DFT results

rev-vdW-DF2//r2SCAN+rVV10 run on AlN(10-10), with one OH on each top Al and one H on each top N, after replacing 4.3 OH per nm² by F, 0.93 nm² cell (remark: the starting surface has a lower form) finished: shift of the vacuum level from the unmodified surface, relative to the potential deep in the slab = 0.97 eV
r2SCAN+rVV10 run on initially bare amorphous InGaZnO4, after replacing 1.7 O per nm² by S, 1.16 nm² cell (remark: one patch of a glass that a learned potential made) finished: shift of the vacuum level from the unmodified surface, relative to the potential deep in the slab = 0.09 eV
HSE06//r2SCAN+rVV10 run on pristine GaN(101̄0) after adsorption of 9.1 HF/nm², 0.99 nm² cell (remark: a rebuilt layer, which a real surface needn't reach) finished: shift of the vacuum level from the unmodified surface, relative to the potential deep in the slab = 0.61 eV
r2SCAN+rVV10 run on hydroxylated monoclinic HfO2(001), with 7.6 bridging OH per nm², after replacing 0.9 OH per nm² by Br, 1.05 nm² cell finished: shift of the vacuum level from the unmodified surface, relative to the potential deep in the slab = 0.25 eV
HSE06//r2SCAN+rVV10 run on a rearranged form of amorphous SiO2 with free OH, after adsorbing 2.8 HF per nm², 1.45 nm² cell (remark: a rebuilt layer, which a real surface needn't reach; one patch of a glass that a learned potential made) finished: shift of the vacuum level from the unmodified surface, relative to the potential deep in the slab = 0.32 eV
RPBE//r2SCAN+rVV10 run on a rearranged form of bare β-Si3N4(0001), after replacing 2 N by 3 O at 5.3 places per nm², 1.50 nm² cell (remark: a rebuilt layer, which a real surface needn't reach; the slab may be too thin) finished: shift of the vacuum level from the unmodified surface, relative to the potential deep in the slab = 1.13 eV
rev-vdW-DF2//r2SCAN+rVV10 run on hydroxyl-terminated alpha-Al₂O₃ (0001) (15.3 bridging OH per nm²) at a HCl coverage of 2.9 per nm², 1.37 nm² cell finished: shift of the vacuum level from the unmodified surface, relative to the potential deep in the slab = 2.53 eV
rev-vdW-DF2//r2SCAN+rVV10 run on Si(100)-(2×1), with one Cl on each dimer atom, after replacing 3.4 Cl per nm² by F, 1.18 nm² cell (remark: r2SCAN+rVV10 missed its lab check on level shifts) finished: shift of the vacuum level from the unmodified surface, relative to the potential deep in the slab = 0.23 eV
HSE06//r2SCAN+rVV10 run on initially bare diamond(100), with symmetric dimers (2×1), after adsorbing 23.7 F per nm², 1.01 nm² cell (remark: a rebuilt layer, which a real surface needn't reach; r2SCAN+rVV10 missed its lab check on level shifts; r2SCAN+rVV10's magnetism here may be an artefact) finished: shift of the vacuum level from the unmodified surface, relative to the potential deep in the slab = 1.93 eV
r2SCAN+rVV10 run on initially bare GaAs(110), after adsorbing 11.8 Cl per nm², 1.35 nm² cell (remark: a rebuilt layer, which a real surface needn't reach; this method missed its lab check on level shifts) finished: shift of the vacuum level from the unmodified surface, relative to the potential deep in the slab = 1.28 eV
HSE06//r2SCAN+rVV10 run on initially bare InP(110), after adsorbing 5.4 Cl per nm², 1.47 nm² cell (remark: a rebuilt layer, which a real surface needn't reach; r2SCAN+rVV10 missed its lab check on level shifts) finished: shift of the vacuum level from the unmodified surface, relative to the potential deep in the slab = 1.59 eV
rev-vdW-DF2//r2SCAN+rVV10 run on hydroxylated rutile SnO2(110), with 4.7 terminal OH and 4.7 bridging OH per nm², after adsorbing 4.7 HF per nm², 1.29 nm² cell (remark: sensitive to the slab's thickness) finished: shift of the vacuum level from the unmodified surface, relative to the potential deep in the slab = -0.14 eV
HSE06//r2SCAN+rVV10 run on initially clean Ge(100)-p(2×2) with buckled dimers after adsorption of 4.7 F atoms per nm², 1.28 nm² cell (remark: r2SCAN+rVV10 missed its lab check on level shifts) finished: shift of the vacuum level from the unmodified surface, relative to the potential deep in the slab = 1.82 eV
HSE06//r2SCAN+rVV10 run on (101) surface of anatase TiO₂, initially clean, following adsorption of 5.2 HCl nm⁻², 1.16 nm² cell finished: shift of the vacuum level from the unmodified surface, relative to the potential deep in the slab = 0.89 eV
HSE06//r2SCAN+rVV10 run on hydroxylated β-Ga2O3(010), with 5.8 terminal OH and 5.8 bridging OH per nm², after replacing 11.6 OH per nm² by Cl, 1.37 nm² cell (remark: a rebuilt layer, which a real surface needn't reach) finished: shift of the vacuum level from the unmodified surface, relative to the potential deep in the slab = 1.58 eV
r2SCAN+rVV10 run on initially bare monoclinic ZrO2(-111), after adsorbing 0.8 HF per nm², 1.33 nm² cell finished: shift of the vacuum level from the unmodified surface, relative to the potential deep in the slab = -0.09 eV
r2SCAN+rVV10 run on MgO(100), starting from the clean surface, with 0.7 O per nm² each exchanged for 2 Br, 1.41 nm² cell finished: shift of the vacuum level from the unmodified surface, relative to the potential deep in the slab = 1.27 eV
RPBE//r2SCAN+rVV10 run on initially clean wurtzite-structure ZnO(101̄0) after S-for-O substitution at 3.0 nm⁻², 1.34 nm² cell finished: shift of the vacuum level from the unmodified surface, relative to the potential deep in the slab = 0.41 eV
HSE06//r2SCAN+rVV10 run on MoS₂ nanosheet one layer thick, carrying 1.4 F adatoms per square nanometre, 1.40 nm² cell finished: shift of the vacuum level from the unmodified surface, relative to the potential deep in the slab = 0.24 eV
HSE06//r2SCAN+rVV10 run on initially bare bixbyite In2O3(111), after replacing 3.4 O per nm² by 2 F each, 1.78 nm² cell (remark: a rebuilt layer, which a real surface needn't reach) finished: shift of the vacuum level from the unmodified surface, relative to the potential deep in the slab = 0.67 eV
RPBE//r2SCAN+rVV10 run on initially clean bixbyite Y₂O₃(111) after adsorption of 4.6 HF/nm², 1.94 nm² cell (remark: a rebuilt layer, which a real surface needn't reach) finished: shift of the vacuum level from the unmodified surface, relative to the potential deep in the slab = -1.25 eV
r2SCAN+rVV10 run on reconstructed hydroxylated (0001) surface of hexagonal La₂O₃, carrying OH groups, following adsorption of 0.8 HCl per nm², 1.20 nm² cell finished: shift of the vacuum level from the unmodified surface, relative to the potential deep in the slab = 0.98 eV
rev-vdW-DF2//r2SCAN+rVV10 run on Si₀.₅Ge₀.₅(100)-(2×1), with one H on each dimer atom, after replacing 6.5 H per nm² by I, 1.23 nm² cell (remark: one random arrangement of the alloy; r2SCAN+rVV10 missed its lab check on level shifts) finished: shift of the vacuum level from the unmodified surface, relative to the potential deep in the slab = 0.63 eV
RPBE//r2SCAN+rVV10 run on 4H-SiC(0001), with one H on each top Si atom, after adsorbing 3.1 HF per nm², 0.98 nm² cell (remark: a rebuilt layer, which a real surface needn't reach; on the hexagonally stacked one of this polytype's two terraces; r2SCAN+rVV10 missed its lab check on level shifts) finished: shift of the vacuum level from the unmodified surface, relative to the potential deep in the slab = 0.09 eV